Relaxed structures from a DFT study of Zn on Hf's site near the interface of amorphous HfO2 on amorphous InGaZn4O7

They can include metastable forms and reference structures, such as a clean host or a free molecule. Learned potentials proposed many of the starting structures, and made any amorphous part.

A periodic cell (Ga22Hf79In22O314Zn89), relaxed in HSE06:
526
Lattice="11 11 0 -11 11 0 0 0 26.5684" pbc="T T T"
O -6.625 8.572 0.129
O 4.369 8.556 0.096
O 2.958 6.394 0.552
O -0.082 6.998 0.555
O -0.096 18.106 0.553
In 1.436 2.558 0.731
O 2.882 17.459 0.664
O -4.244 8.967 0.923
O 6.728 8.957 0.935
O -1.294 9.442 0.913
In 1.453 13.49 0.868
O -1.307 20.515 0.886
Zn -3.689 7.082 1.132
Zn 0.128 10.763 1.083
Zn -3.66 18.112 1.123
Zn 0.171 21.785 1.087
O -4.872 5.535 1.342
O -4.845 16.552 1.332
Zn 2.836 8.329 1.364
O 1.838 9.929 1.444
Zn 5.849 12.749 1.44
O 1.214 4.499 1.459
Zn -8.173 8.353 1.456
O -5.909 10.93 1.536
O 5.105 10.937 1.528
Zn -4.99 12.643 1.464
O 1.228 15.449 1.464
O -9.172 9.928 1.606
In -3.002 10.454 1.61
In 7.947 10.493 1.586
Zn 4.395 6.041 1.947
O -0.163 1.589 1.998
O -0.14 12.55 2.05
Zn 4.38 17.028 1.979
Zn -0.818 7.817 2.195
Zn 3.274 11.029 2.181
Zn -7.735 11.083 2.198
Zn -0.846 18.929 2.188
O 7.782 12.405 2.319
O -3.14 12.336 2.412
O -8.414 12.894 2.419
Zn -5.511 9.146 2.534
Zn 5.489 9.131 2.529
O 2.61 12.848 2.485
O -5.569 14.149 2.457
O 5.389 14.201 2.609
O -2.135 4.101 2.699
Zn -4.105 4.346 2.717
O -2.12 15.085 2.698
Zn -4.098 15.336 2.696
Ga -1.721 2.339 2.751
O -2.588 7.212 2.79
O 4.156 7.795 2.85
Ga -1.682 13.336 2.813
O -2.577 18.227 2.791
O -6.801 7.797 2.886
Zn 1.456 5.149 3.194
Zn 1.459 16.159 3.201
O 3.469 5.38 3.573
O -3.985 9.908 3.585
O 7.012 9.925 3.587
In -7.249 14.187 3.643
O 3.434 16.41 3.621
Zn 0.97 1.867 3.668
O 0.1 6.497 3.675
Zn 0.991 12.831 3.749
In 3.728 14.198 3.748
O 0.104 17.491 3.671
O -0.764 9.157 3.936
O -0.76 20.159 3.929
O -7.029 10.594 4.041
O 3.959 10.57 4.032
In -1.976 5.671 4.139
In -1.968 16.686 4.125
O 1.739 3.518 4.42
Zn -2.792 8.639 4.422
Zn 8.199 8.664 4.44
Zn -5.222 11.214 4.408
Zn 5.76 11.2 4.423
O 1.724 14.524 4.44
O -1.049 1.874 4.496
O -1.016 12.873 4.541
O -3.929 4.867 4.639
Ga 3.578 7.008 4.609
O 2.166 8.345 4.601
O -3.936 15.875 4.599
Ga 3.598 18.034 4.623
O 2.173 19.342 4.613
Zn -0.868 10.929 4.745
Zn 10.136 10.941 4.73
Ga 0.384 7.943 4.79
Ga 0.385 18.941 4.78
O -5.975 13.1 4.996
O -9.739 11.304 5.084
O 1.267 11.289 5.119
O 5.002 13.066 5.06
Ga -8.286 10.028 5.181
Ga 2.723 10.012 5.197
Zn -4.629 14.373 5.517
Zn 6.356 14.352 5.513
O -2.727 7.173 5.678
O -5.96 7.39 5.706
O 5.03 7.39 5.674
O -2.735 18.174 5.673
Zn 1.05 4.666 5.885
O -0.96 4.948 5.867
Zn 1.043 15.681 5.917
O -0.962 15.951 5.862
Zn -1.439 3.045 6.095
Zn -4.491 6.141 6.094
O -2.12 10.423 6.127
O 8.89 10.412 6.118
Zn -1.425 14.057 6.128
Zn -4.495 17.153 6.064
O 2.39 6.081 6.2
O 2.379 17.085 6.279
O 5.991 10.826 6.409
O -5.005 10.874 6.392
Ga 1.183 1.351 6.631
O 0.081 7.93 6.597
O 0.067 18.926 6.583
Ga 1.187 12.334 6.673
Zn -6.341 12.351 6.744
O -3.232 13.431 6.746
O 7.762 13.409 6.749
Zn 5.307 8.941 6.827
Zn -5.658 8.992 6.761
Zn 4.674 12.297 6.794
O 0.466 2.994 6.92
O -7.714 9.502 6.893
O 3.267 9.48 6.913
O 0.478 13.988 6.938
O -5.636 15.523 6.894
O 5.359 15.516 6.912
Ga -3.327 11.522 6.954
Ga 7.668 11.493 6.954
In -1.542 6.558 7.327
In -1.547 17.564 7.327
Zn -0.835 9.568 7.366
O -8.15 12.134 7.386
O 2.854 12.106 7.417
Zn -0.821 20.568 7.375
Zn 3.708 5.326 7.462
Zn 2.008 7.685 7.545
Zn 3.703 16.304 7.503
Zn 1.977 18.666 7.564
O 0.113 0.303 7.708
O 0.103 11.29 7.731
O -3.365 5.527 8.008
O -3.367 16.534 8
O 6.273 8.331 8.422
O -4.673 8.354 8.364
In -4.428 14.692 8.444
In 6.582 14.661 8.441
Ga -8.339 10.472 8.471
Ga 2.67 10.454 8.512
O 5.244 13.022 8.524
O -5.771 13.052 8.492
Zn 0.637 3.898 8.71
O -0.318 5.587 8.739
O -1.641 8.396 8.745
Zn 0.647 14.891 8.733
O -0.316 16.576 8.725
O 3.486 6.89 8.769
O -3.318 11.273 8.76
O 7.689 11.253 8.762
O -1.623 19.399 8.757
O 1.449 20.108 8.841
O 2.6 4.164 8.907
O 1.458 9.092 8.88
O 2.615 15.152 8.908
O 3.485 17.906 8.864
Zn -7.684 13.374 9.206
Zn 3.329 13.362 9.226
Ga 0.253 0.938 9.438
Zn -6.372 8.365 9.478
Ga 0.252 11.923 9.462
In -4.253 6.464 9.625
O 4.192 10.246 9.646
O -6.81 10.266 9.6
Zn 5.75 11.526 9.635
Zn -5.265 11.556 9.597
In -4.255 17.506 9.608
Zn 4.568 8.312 9.676
O -0.315 2.605 9.808
In -3.329 9.357 9.814
In 7.702 9.353 9.835
O -8.945 11.795 9.823
O 2.054 11.796 9.841
O -0.312 13.594 9.817
O 5.358 15.906 10.043
O -5.641 15.947 10.053
In -0.12 8.939 10.259
In -0.072 19.962 10.299
In 3.304 5.561 10.421
O -0.893 10.88 10.39
O 10.125 10.911 10.402
Zn -2.757 12.364 10.449
Zn 8.28 12.362 10.442
O -3.648 14.137 10.411
O 7.381 14.131 10.414
Ga -0.725 5.927 10.469
In 3.31 16.52 10.455
Ga -0.714 16.944 10.455
O -2.566 6.116 10.896
O -4.94 7.989 10.861
O 6.222 8.052 10.931
O -2.558 17.133 10.865
O -6.938 13.13 11.046
O 0.542 18.14 11.043
O 0.471 7.162 11.096
O -4.119 11.002 11.091
O 6.935 11.016 11.116
O 4.082 13.11 11.06
Zn -5.441 14.387 11.375
Zn 5.582 14.363 11.379
O -2.09 8.881 11.49
In -7.66 11.004 11.537
O -2.01 19.889 11.499
Zn -2.557 4.267 11.65
O 3.734 7.327 11.598
In 3.34 11.022 11.564
Zn -2.572 15.291 11.62
O -0.54 4.568 11.717
O -0.573 15.573 11.7
Zn -0.244 2.629 11.767
Zn -0.242 13.644 11.773
O -9.393 9.829 11.928
O 1.589 9.907 11.978
O 2.413 4.731 12.137
Zn 2.019 8.041 12.128
O 2.306 15.621 12.072
O 3.717 17.918 12.076
Zn -1.559 10.624 12.249
Zn 2.058 18.973 12.155
Zn 9.433 10.638 12.272
O -1.92 12.603 12.296
O 9.086 12.619 12.33
Zn -8.254 13.727 12.38
Zn 2.746 13.698 12.41
Zn -2.726 18.413 12.518
Zn -2.672 7.389 12.562
Ga -5.826 7.951 12.585
Ga 5.169 8.03 12.589
O -6.283 9.735 12.568
O 4.759 9.832 12.633
O 1.048 1.857 12.936
Zn -4.633 10.792 12.945
Zn 6.426 10.831 12.975
O 1.016 12.872 12.977
Zn 0.551 5.502 13.089
Zn 0.57 16.457 13.055
O -5.846 15.013 13.201
O 5.155 15.037 13.184
O -4.435 7.043 13.424
O 6.519 7.043 13.42
O -7.229 11.927 13.457
O 3.695 11.994 13.487
O -2.82 15.106 13.541
O -2.809 4.117 13.57
Zn 3.488 16.14 13.617
O 1.452 7.16 13.748
Zn -9.946 10.858 13.685
Zn 1.05 10.887 13.712
Zn 3.483 4.988 13.789
O -4.446 12.616 13.805
O 6.542 12.652 13.815
O 1.389 18.129 13.756
O -1.419 6.655 13.901
O -0.796 9.973 13.888
Ga -2.725 13.282 13.866
Ga 8.275 13.29 13.906
O -1.477 17.681 13.866
O -0.792 20.981 13.912
Zn -4.497 5.106 13.992
Zn -4.501 16.107 13.967
Zn -0.235 8.129 14.346
O -3.829 9.611 14.299
O 7.215 9.608 14.299
Zn -0.267 19.116 14.339
O 2.946 3.147 14.394
O 2.95 14.251 14.407
O -0.076 4.275 14.618
O 4.501 8.178 14.65
Zn -6.915 10.252 14.6
Zn 4.071 10.3 14.609
O -0.066 15.281 14.615
O -6.465 8.207 14.711
Hf -6.181 13.213 14.698
Hf 4.8 13.278 14.689
O -8.804 9.722 14.875
O 2.198 9.743 14.923
Hf 1.101 2.674 14.972
Hf 1.133 13.709 14.973
O -1.69 12.538 15.188
O 9.301 12.543 15.23
Hf -1.727 16.264 15.313
Hf -1.727 5.238 15.365
Hf 2.589 7.721 15.427
Hf -2.248 10.341 15.388
Hf 8.777 10.327 15.437
O 3.11 16.774 15.443
Hf 2.573 18.72 15.403
O 3.084 5.757 15.502
Hf -4.479 7.87 15.53
Hf 6.541 7.87 15.519
O -3.722 5.926 15.627
O -10.039 11.834 15.552
O 0.975 11.874 15.602
O -3.731 16.906 15.597
O -6.221 11.683 16.038
O 4.764 11.724 16.027
O -2.52 8.368 16.127
O -5.918 14.762 16.068
O 5.093 14.796 16.068
O 0.649 18.919 16.144
O -2.881 3.76 16.223
O 0.648 7.932 16.156
O -2.815 14.767 16.221
O -2.53 19.359 16.162
O -0.734 9.999 16.622
O -3.453 11.476 16.569
O 7.531 11.454 16.59
O -0.717 20.973 16.683
O 1.804 3.325 16.753
O 1.82 14.318 16.799
Hf -9.666 10.268 16.857
Hf 1.318 10.286 16.865
O -5.612 6.59 17.023
O 5.433 6.612 17.008
O -5.109 9.111 17.029
O 5.838 9.146 16.961
O -1.193 6.034 17.14
O -8.064 8.779 17.149
Hf 3.365 15.646 17.124
O -1.205 17.017 17.08
Hf 3.398 4.593 17.175
O 2.912 8.767 17.2
Hf -2.264 13.091 17.232
Hf 8.688 13.096 17.279
Hf -4.418 4.753 17.399
Hf -4.377 15.755 17.38
Hf -0.893 8.049 17.479
Hf -0.849 18.998 17.517
Hf -5.14 11.074 17.68
Hf 5.826 11.116 17.67
O -0.797 3.492 17.922
O -9.072 11.731 18.023
O 1.956 11.7 18.079
O -0.754 14.51 18.063
Hf -6.528 7.944 18.18
Hf 4.514 7.957 18.17
O -0.866 1.034 18.294
O 3.013 6.237 18.329
O -0.85 12.032 18.305
O 2.944 17.249 18.32
O -3.722 13.899 18.356
O 7.269 13.986 18.425
Hf 0.891 2.334 18.471
Hf 0.909 13.298 18.495
O -6.05 15.318 18.527
O 4.862 15.309 18.507
O 0.34 9.409 18.645
O 0.512 20.27 18.628
O -3.285 16.864 18.749
O -3.318 5.89 18.795
O -2.252 8.671 18.944
O -6.276 9.891 18.979
O 4.774 9.892 18.978
O -3.492 11.31 19.03
O -2.18 19.724 18.976
O 2.447 3.767 19.07
O 7.503 11.448 19.059
Hf -1.385 5.072 19.166
O -5.89 12.494 19.209
O 5 12.505 19.158
O 2.301 14.81 19.176
Hf -1.414 16.116 19.175
O 0.16 17.698 19.216
O 0.315 6.897 19.325
Hf -1.642 10.618 19.591
Hf 9.322 10.709 19.63
O -5.418 7.413 19.849
O 5.653 7.452 19.831
Hf 1.857 5.657 20.019
Hf 1.805 16.684 20.049
Hf -6.787 14.222 20.079
Hf 4.154 14.221 20.06
Hf -3.356 7.582 20.223
O 0.187 4.444 20.32
Hf 7.683 7.7 20.291
Hf -3.763 13.016 20.333
O 0.682 1.865 20.412
O -2.225 3.681 20.436
Hf 1.081 8.758 20.364
Hf 7.291 13.091 20.444
O -2.328 14.63 20.426
Hf 1.119 19.892 20.439
O 0.657 12.97 20.503
O 2.417 10.296 20.62
O -8.578 10.387 20.62
Hf -6.617 10.994 20.575
Hf 4.367 11.005 20.554
O 2.706 18.563 20.642
O 2.744 7.541 20.689
O -0.045 15.653 20.744
O -1.943 6.395 20.917
O -2.005 12.136 20.883
O 9.068 12.24 20.931
O -0.106 10.338 21.049
O -2.04 17.396 20.977
O -0.147 21.369 21.043
O -5.084 14.438 21.117
O 5.857 14.479 21.078
O 3.427 4.851 21.239
O -7.586 12.692 21.226
O 3.328 12.671 21.212
O 3.451 15.932 21.202
O -2.62 9.507 21.337
O 8.311 9.599 21.318
O -4.796 11.507 21.427
O 6.161 11.566 21.434
Hf -0.714 2.866 21.563
Hf -0.921 13.749 21.55
Hf -6.366 7.417 21.691
Hf 4.702 7.417 21.671
O -6.249 9.456 21.903
O 4.756 9.47 21.862
Hf 1.584 11.711 21.868
Hf -9.414 11.819 21.907
O -4.278 7.907 22.138
O -0.01 8.017 22.08
O -0.058 19.019 22.064
O 6.733 7.992 22.151
O 1.276 5.885 22.281
O 1.338 16.954 22.335
Hf -0.809 16.889 22.49
O 1.392 2.98 22.601
O 5.726 5.904 22.605
Hf -4.316 9.979 22.631
O -5.46 5.909 22.717
Hf -1.061 6.219 22.712
Hf 6.612 10.043 22.685
O 7.66 13.556 22.727
O -3.253 13.51 22.753
Hf -1.037 9.842 22.853
Hf 9.886 9.963 22.864
O 1.593 14.175 22.913
O -0.219 1.03 23.002
Hf 2.566 4.42 23.033
O -9.391 9.761 23.006
O -0.199 12.105 22.96
Hf -4.583 15.075 23.005
Hf 6.32 15.07 22.993
O -0.843 4.246 23.051
O 1.538 9.716 23.068
Hf 2.8 15.62 23.118
O -0.77 14.937 23.195
O 3.611 7.493 23.367
Hf 1.592 7.643 23.437
O 3.5 18.401 23.394
O -2.971 5.477 23.455
O -6.553 14.452 23.532
O -2.791 16.439 23.522
Hf 1.47 18.738 23.479
O 8.241 10.923 23.62
O 4.441 14.434 23.612
O -2.032 7.971 23.683
O -2.689 10.747 23.668
O -8.468 11.994 23.764
O 2.307 11.965 23.833
O -2.177 19.302 23.797
Hf -3.875 18.111 24.09
Hf -4.02 7.079 24.154
O -5.199 11.574 24.184
O 5.638 11.615 24.269
Zn -2.105 4 24.528
O -4.864 8.938 24.484
O 6.051 8.908 24.492
Hf 0.472 13.435 24.518
O -0.095 17.73 24.483
Zn 0.074 2.126 24.642
O 0.019 6.658 24.577
Hf -3.236 12.474 24.6
Hf -6.814 12.7 24.581
O 2.503 5.675 24.693
Hf 7.575 12.506 24.674
O -0.3 9.635 24.806
O 2.381 16.676 24.838
O -0.223 20.695 24.75
Hf 3.976 12.851 24.892
O 6.901 14.543 24.942
Zn -1.941 15.131 24.881
Hf 1.78 10.379 25.047
Hf -9.149 10.457 24.976
O -3.997 14.466 25.032
O -1.502 13.11 25.145
O 5.623 6.106 25.216
O -1.733 2.31 25.329
O -5.481 6.141 25.309
O 2.086 8.35 25.297
O 2.079 19.443 25.317
Hf 3.929 7.131 25.387
Hf 3.8 18.141 25.479
O 0.769 3.728 25.594
O 2.296 13.921 25.583
Hf -1.131 8.026 25.701
O -7.277 10.956 25.701
O -0.093 15.115 25.719
Hf -1.171 19.131 25.652
O 3.603 10.984 25.785
O -2.871 7.063 25.918
O -2.833 18.039 25.921
Hf -5.447 10.122 26.103
Hf 5.505 10.152 26.076
O -10.084 11.857 26.103
O 0.765 11.863 26.073
O -7.669 13.879 26.111
Hf 1.174 5.576 26.31
O 7.191 11.379 26.349
Zn 5.793 15.379 26.325
Zn -5.094 15.472 26.286
O -3.878 11.552 26.434
O 4.951 13.591 26.45
O -6.235 13.726 26.35
Hf 1.017 16.62 26.4
